Calculated properties

MACE-MPA-0 (machine-learned potential) gives SnSi2O6 (C222) (+1.6% biaxial strain in the (001) plane, other dimensions held) an energy relative to the unstrained structure of 5.405 meV/atom and an average in-plane normal stress (+ tensile, − compressive) of 3.217 GPa.
SevenNet-0 (machine-learned potential) gives the lanthanum iron silicide LaFeSi (P4/nmm) (-3% uniaxial strain along [001]) an energy relative to the unstrained structure of 2.625 meV/atom and a stress along the uniaxial loading direction (positive for tension) of -1.417 GPa.
DFT-r2SCAN gives the mercury zinc selenide HgZn5Se6 (Pm) a unit-cell edge length a of 7.047 Å, a b of 4.058 Å, a c lattice constant of 9.975 Å, a D_calc of 5.828 g cm⁻³, a mean nearest-neighbour distance of 2.466 Å and a β (conventional cell) of 90.13 °.
DFT-PBEsol predicts that TiCuAl2 (Pmn21) has a D_calc of 4.729 g cm⁻³, a mean nearest-neighbour distance of 2.588 Å, a unit-cell edge length a of 4.121 Å, a b of 5.276 Å, a c lattice constant of 5.342 Å and a ⟨d⟩ from the Cu site to its 12 NNs of 2.745 Å.
DFT-PBEsol gives Ba2FeNbO6 (P4/mmm) (+2% biaxial strain in the (001) plane) a mean atomic volume of 13.4 Å³/atom.
DFT-PBE predicts that the strontium hafnium titanium oxide Sr2HfTiO6 (Pmm2) (+2% uniaxial strain along [010]) (remark: doubtful) has a direction-averaged hole mass mh (harmonic mean) of 1.435 mₑ.
DFT-PBEsol gives the cobalt ruthenium silicide Co2RuSi6 (P-3m1) a ΔEf of -0.50 eV per atom.
DFT-PBE gives the sodium nickel antimonide Na3NiSb2 (Ibam) a unit-cell edge length a of 9.003 Å, a b of 11.80 Å and a c lattice constant of 6.248 Å.